Calculated properties

formula	space group	case	theory	remark	result
rhombohedral perovskite lanthanum aluminium oxide	-	W substitutional on Al, chemical potentials referenced to the elemental phases	HSE06 hybrid DFT	a hybrid suits this metal reservoir poorly; not checked against measurements	formation energy in the -1 charge state with the Fermi level at the valence band maximum 11.44 eV
Y substituted at the Ru position in non-crystalline Ru70Ta30	-	sample mean, one value per site	RPBE on r2SCAN geometries	not checked against measurements; a learned potential made the glass; some hops differ from the host atom's; only 1 site gave a value; sites were chosen for an easy hop of the host's atom	attractive interaction energy with a neighbouring Ru vacancy (negative if repulsive) 2.01 eV
Cl_O in amorphous Ga-Zn oxide (Ga:Zn = 5:1)	-	O site, originally CN = 3 with r(O–Ga) = 1.85, 1.85, 1.89 Å	HISS	a learned potential made the glass; not checked against measurements; one site in one model; a lower form of another sort isn't counted	O vacancy filling energy relative to ½Cl2 (q = 0 empty, q = +1 filled, EF at the CBM, negative if exothermic) 0.28 eV; O vacancy filling energy relative to ½Cl2 (q = +2 empty, q = +1 filled, EF at the CBM, negative if exothermic) -0.62 eV
a-Y2O3	-	reaction Y-O + NH3 → Y-NH2 + H-O of one molecule with one Y-O bond, attack at the Y of one YO6 unit, on a typical 2.16 Å bond whose leaving O is shared by 4 Y at 87°, 100° and 105° to it	PBE0-D3(BJ) on r2SCAN+rVV10 geometries	a learned potential made the glass	calculated electronic gap of the cell at k = 0 before the gas molecule enters 5.98 eV; calculated Γ-point band gap of the supercell in the pre-reaction complex 5.94 eV
V_O defect in the interface region of a-La2O3 on a-HfO2	-	z = 0.4 Å into a-La2O3 (z = 0 at interface 2), bonding neighbors: 1 Hf, 3 La	HSE06 hybrid DFT	one site in one model; the defect moves or rebonds away from this site; a lower structure may be missing; this method missed its lab check	Et − Ev (+2/+1), a-La2O3 3.29 eV; (+2/+1) charge transition level below the CBM of amorphous La2O3 1.43 eV; Et − Ev (+2/+1), a-HfO2 4.03 eV; (+2/+1) charge transition level below the CBM of amorphous HfO2 1.52 eV
otherwise H-terminated Si(110)	-	band of the Si-H stretch of SiH bonded to three Si (2 modes per cell) beside the reacting site before the step PH3(g) → PH2* + H* (at two bonded surface atoms (bare Si and bare Si)), 1.3 nm² per periodic cell	rev-vdW-DF2	not checked against measurements	infrared band strength per cell for out-of-plane polarisation 20 km/mol
α-cristobalite SiO2(101) with a single-silanol density of 4.9 nm⁻²	-	band of the Si-O stretch of O bonded to B and Si (mixed with the B-O stretch of O bonded to B and Si; the lower in wavenumber of 2 such; one mode per cell) at the reacting site after the step B-O-H* + Hf(NMe2)4 → B-O-Hf(NMe2)3* + HNMe2 (earlier: BCl3 binds at O-H and loses Cl as HCl, then H2O replaces the grafted group's Cl with OH, releasing HCl (twice)), 1.6 nm² per periodic cell	r2SCAN+rVV10	the product may have lower forms	average length of the stretching bonds 1.616 Å; Cartesian harmonic force constant k coupling the two atoms along their bond 26.3 eV/Å²; proportion of the band due to the named motion 36 %
amorphous In-Ga-Zn oxide (In:Ga:Zn = 1:1:4)	-	O atom (bonded to 2 In and 2 Zn; 3.40 Å from the defect) at an O vacancy holding two H (charge +2; as one H on metal and a hydroxyl; the missing O was bonded to 1 In, 1 Ga and 2 Zn; nearest metals Ga at 1.9 Å, Zn at 2.0 Å, In at 2.6 Å, Ga at 3.3 Å and Zn at 3.5 Å)	r2SCAN meta-GGA	such values missed their lab check; a learned potential made the glass; the structure isn't a minimum in HSE06	¹⁷O C_Q 2.89 MHz; electric-field-gradient (EFG) asymmetry η 0.23
Ge–Si bond scission in Ge(OH)3-SiH3, a molecular model of SiGe, via acidic hydrolysis with H3O⁺ in water	-	microsolvated by 3 additional H2O, c(etchant) = 1 mol/L, dissociative path	LC-ωPBE-D3(BJ)/SMD//B3LYP-D4	this method missed its lab check; probably too high, as the hydronium must stay beside the bond	Gibbs free energy of the reactant complex relative to the separated reactants at 25 °C 20.8 kJ mol⁻¹; free energy of TS1 with respect to the isolated reactants, Ge-Si rupture plus H transfer, 25 °C 237.6 kJ mol⁻¹; Gibbs free energy of the intermediate (bond cleaved, nothing in its place) relative to the separated reactants at 25 °C 176.3 kJ mol⁻¹; relative Gibbs energy of the post-reaction complex (25 °C, separated reactants as zero) 27.3 kJ mol⁻¹
MgZn7Se8	F-43m	Ni on Mg's site, an ordered alloy	HSE06 hybrid DFT	this method missed its lab check	max. stable charge state q 0.00 e; lowest stable defect charge state -1 e
clean (111) surface of rhodium	-	C atom (in C3NiO3; bonded to O and Ni, and to Rh of the surface; one of 2 alike) of the adsorbed product of the step Ni(CO)4 → Ni(CO)3* + CO*, coverage 1.01 × 10¹⁴ cm⁻²	RPBE ΔSCF on r2SCAN+rVV10 geometries	not checked against measurements; the product may have lower forms	C 1s BE shift (adsorbate-free surface WF added, ref. C bound to O and Ni in Ni(CO)4 gas) -3.10 eV
a-InZnO (In:Zn = 5:1)	-	In atom (bonded to 5 O and 1 H; to 5 O without the defect; 2.00 Å from the defect) at an O vacancy holding two H (charge 0; as two H on metals; the missing O was bonded to 3 In; nearest metals In at 2.0 Å, In at 2.3 Å, In at 2.5 Å, Zn at 2.9 Å and In at 3.4 Å)	r2SCAN meta-GGA	such values missed their lab check, which had only other elements; a learned potential made the glass; the sign means little, as η is near 1	¹¹⁵In NQCC (C_Q) -43 MHz; electric-field-gradient (EFG) asymmetry η 0.96
the reaction Mo((CH3)3CN)2Cl2* → Mo((CH3)3CN)Cl2* + (CH3)3CN* on Mo(110) precovered with 2.3 (CH3)3CN per nm²	-	1.75 nm² cell	harmonic transition-state theory on rev-vdW-DF2	this method missed its lab check on clean surfaces' barriers; it may split as it lands; the barrier may be too high, as the path starts above the reactants' lowest state; may be too fast, as any rise to the separated fragments isn't counted	log10 kf(200 °C) in s⁻¹ -3.8; log10 kf(300 °C) in s⁻¹ -1.0; log10 kf(400 °C) in s⁻¹ 1.0
an O vacancy near the interface of amorphous HfO2 on amorphous Al2O3	-	0.1 Å into the amorphous Al2O3 from interface 1, at a site bonded to 1 Al + 2 Hf	HISS	one site in one model; a metastable level in HSE06; a nearby site is lower; a lower state of another sort isn't counted; the same calculation in HSE06 missed its lab check	Et − Ev (+1/0), a-HfO2 4.62 eV
gaseous ZrCpCl2	-	name: dichloro(cyclopentadienyl)zirconium	binary-encounter-Bethe (BEB) theory on G0W0 levels//ωB97X-D3(BJ)	not checked against measurements	total electron-impact ionization cross section Q_ion(50 eV) 22.5 Å²; total electron-impact ionization cross section Q_ion(70 eV) 23.4 Å²; total electron-impact ionization cross section Q_ion(100 eV) 22.5 Å²; total electron-impact ionization cross section Q_ion(200 eV) 17.5 Å²; total electron-impact ionization cross section Q_ion(500 eV) 10.1 Å²; total electron-impact ionization cross section Q_ion(1000 eV) 6.07 Å²
tricarbonyl(1,3-cyclohexadiene)ruthenium adsorbed on bare Cu(111)	-	molecular adsorption, coverage 1.14 nm⁻²	r2SCAN+rVV10	partly dissociated, with a bond stretched by over 18%; at best metastable, as a reacted form is lower in r2SCAN+rVV10	Q_Bader(adsorbate), net -0.39 e; work function shift upon adsorption -0.70 eV
V_Si near the interface of SiO2 on the 4H polytype of SiC, (11-20) face	-	in 4H-SiC, d = 2.3 Å from interface 1, site CN = 4 (C)	HISS	one site in one model; the defect moves or rebonds away from this site; its rebonding leaves an atom further out short of a bond; a broken-symmetry spin state; the same calculation in HSE06 missed its lab check	Et − Ev (+1/0), 4H-SiC 2.17 eV
zinc monoselenide (ZnSe)	-	As substitutional on Zn, +1 charge state, excluding phonon scattering by free carriers	PBEsol (partly with r2SCAN force constants) + T-matrix and Boltzmann transport	the same calculation in r2SCAN missed its lab check on dopants that give free carriers; the defect's scattering is probably a little low; from a small supercell, whose images affect the defect strongly	lattice heat conductivity for 1 × 10¹⁷ defects per cubic centimetre at 300 K 18.1 W/(m K); κ_lat(300 K) at a defect concentration of 1×10¹⁸ cm⁻³ 17.9 W/(m K); 300 K lattice thermal conductivity at a defect density of 1E19 cm-3 16.3 W/(m K); lattice thermal conductivity κL (300 K, 1e20 defects/cm³) 11.1 W/(m K); lattice part of the thermal conductivity at 300 K with 1 × 10²¹ defects per cm³ 5.08 W/(m K)
adsorbed Al(CH3)2Cl on the aluminum-terminated (100) surface of RuAl already bearing 6.5 CH3 per square nanometer	-	slab cell with a surface area of 1.07 nm²	optB88-vdW//rev-vdW-DF2	the same calculation in rev-vdW-DF2 missed its lab check on clean surfaces; an adsorbed state may be short-lived; it binds differently on the clean surface	adsorption energy penalty vs. the clean surface (positive = weaker binding) 1.17 eV
gaseous Ru(CO)4	-	name: tetracarbonylruthenium	G0W0@ωB97X-D3(BJ)//ωB97X-D3(BJ)	not checked against measurements	negative of the energy of occupied level 13 relative to vacuum, counted from the highest, degenerate levels grouped 35.4 eV
encounter complex for gas-phase conversion of Nb(CH3)Cl4 and Al(CH3)3 into Nb(CH3)2Cl3 and Al(CH3)2Cl by ligand exchange	-	S = 0	PW6B95-D3(BJ)//ωB97X-D3(BJ)	not checked against measurements	enthalpy relative to the separated reactants at 298 K -31.8 kJ mol⁻¹
hydroxylated wurtzite ZnO(0001), with 5.6 bridging OH per nm²	-	C atom (bonded to H and 2 C, and to Zn of the surface) of intact adsorbed acetylacetone (enol), coverage 0.92 per nm²	r2SCAN ΔSCF on r2SCAN+rVV10 geometries	the slab has an unscreened polarization field; the slab's own field lowers the top's lines by roughly 0.2 eV against the substrate's; at best metastable, as a reacted form is lower; a bond of the surface opens	C 1s binding energy (referenced to the vacuum level of the adsorbate-free surface, calibrated to one measured line) 287.24 eV
polar orthorhombic (Pca21) Hf0.25Zr0.75O2 with Gd on 6.25% of the cation sites and compensating vacancies on 1.56% of the O sites	-	stress-free, one quasi-random Zr23Hf7Gd2O63 cell, uniform polarization reversal through the tetragonal structure	r2SCAN+rVV10	not checked against measurements	activation barrier for ferroelectric switching 39.5 meV per formula unit; E_reversed − E_initial (dopants fixed in place) 20.2 meV per formula unit; spontaneous polarisation along c, taken as half the switched charge 48.3 μC/cm2
the reaction SiClI3* → SiClI2* + I* on Mo/Si-terminated tetragonal MoSi2(110)	-	-	harmonic transition-state theory on optB88-vdW//rev-vdW-DF2	the same calculation in rev-vdW-DF2 missed its lab check on barriers; the barrier may be too low, as DFT didn't follow the whole path	log10 kf(200 °C) in s⁻¹ 9.3; log10 kf(300 °C) in s⁻¹ 9.8; log10 kf(400 °C) in s⁻¹ 10.2; base-10 logarithm of the per-site reverse rate constant in s⁻¹ at 300 °C and unit coverages 2.7; log10 of the reactive uptake coefficient per gas-surface collision at T = 300 °C 0.0
H2PO4⁻ attack on a Si(OSiH3)3-OSiH3 cluster representing SiO2 with Si–O bond rupture in aqueous medium	-	associative pathway, 3 additional explicit waters, etchant concentration 1 mol/L	ωB97M-V/SMD//B3LYP-D4	this method missed its lab check; the change with temperature is unreliable	Gibbs energy of activation at 80 °C taken as the largest increase from the reactants or any preceding minimum 72.5 kJ mol⁻¹; lg(k/s⁻¹) per bond from Eyring theory at 80 °C and c(etchant) = 1 mol/L 2.1; Gibbs energy of activation at 160 °C taken as the largest increase from the reactants or any preceding minimum 90.8 kJ mol⁻¹; lg(k/s⁻¹) per bond from Eyring theory at 160 °C and c(etchant) = 1 mol/L 2.0
amorphous Hf2Si2O5N2	-	reaction Si-O + HCl → Si-Cl + H-O of one molecule with one Si-O bond, at one 1.67 Å bond picked as typical, with the attacked Si bonded to 2 O and 2 N, and the leaving O to 2 Si at an angle of 129° to the bond	r2SCAN+rVV10	this method missed its lab check on reaction energies; a learned potential made the glass; other bonds change too; the search is unsure in glasses with a metal	Gibbs free energy of reaction at 25 °C with each gas at 1 bar 1.42 eV; Gibbs free energy of reaction at 400 °C with each gas at 1 bar 2.03 eV; Gibbs free energy of reaction at 900 °C with each gas at 1 bar 2.82 eV
gaseous MnCp(CO)2(OH2)⁻	-	doublet, in loosely held pieces, anion of: aquadicarbonyl(cyclopentadienyl)manganese	ωB97X-D3(BJ)	-	Hirshfeld charge on Mn -0.03 e; Hirshfeld spin density on Mn 1.23
HCOOH* → CHOH* + O* on Ru(10-15) already carrying 5.9 × 10¹⁴ C2H5/cm²	-	slab cell with a surface area of 1.35 nm²	r2SCAN+rVV10//rev-vdW-DF2	the same calculation in rev-vdW-DF2 missed its lab check on clean surfaces' barriers; the layer has a lower arrangement that the search missed; the layer rearranges into a higher form than its reference, and a lower one may exist; the search may have missed a lower arrangement of the layer	transition-state energy referenced to the vapour-phase reactant 0.33 eV; difference in gas-referenced transition-state energy between the covered and clean surfaces (covered − clean) 1.07 eV
aluminium nitride (AlN)	-	Ge–S complex (Ge_Al–S_N), charge -1, spin 1/2, about Cs symmetry, nucleus: Al with 4 N at 1.86 to 1.91 Å, 4.79 Å from the atom with the most spin, mean of 3 alike	r2SCAN on HSE06 geometries	the isotropic part lacks core polarization	isotropic component of the aluminum-27 hyperfine interaction 14.8 MHz; axial part b of the aluminum-27 hyperfine interaction (A∥ = A_iso + 2b) 0.89 MHz
amorphous In-Ga-Zn-O (In:Ga:Zn = 2:1:3)	-	Zn atom (bonded to 4 O; 3.66 Å from the defect) at an O vacancy holding one H (charge -1; as H on metal; the missing O was bonded to 2 In and 2 Zn; nearest metals In at 2.2 Å, In at 2.3 Å, Zn at 2.4 Å, Ga at 2.9 Å and Zn at 3.0 Å)	HSE06 on r2SCAN geometries	such values missed their lab check; a learned potential made the glass; it may ionize in a larger cell; metals trap two of the electrons, and in HSE06 such forms are almost never as stable as charge +1	⁶⁷Zn NMR quadrupolar coupling parameter C_Q -27.0 MHz
Fe at the coincidence interface of Cu(111) with bcc Ta(110)	-	one solute atom per 0.78 nm², matched at 14:10 surface cells, rotated by 10.2°, Ta strained by 3.1% and -2.7%	RPBE	the same calculation in r2SCAN missed its lab check; an idealized interface, with no sites tried inside the Ta; the conductor would break within itself first	Rice-Wang embrittlement energy per solute atom, signed negative for embrittlers and positive for cohesion enhancers, solute ending up on the Ta fracture surface 0.04 eV
amorphous In-Ga-Zn-O (In:Ga:Zn = 1:2:1)	-	O atom (bonded to 1 In, 1 Ga and 1 Zn; to 1 In, 1 Ga and 2 Zn without the defect; 3.92 Å from the defect) at interstitial H (charge -1; as a hydroxyl; nearest metals Zn at 2.3 Å, Zn at 2.4 Å, Ga at 2.6 Å, Zn at 2.8 Å and Ga at 3.1 Å)	r2SCAN meta-GGA	such values missed their lab check; a learned potential made the glass; metals trap two of the electrons, and in HSE06 such forms are almost never as stable as charge +1	¹⁷O C_Q 4.40 MHz; electric-field-gradient (EFG) asymmetry η 0.38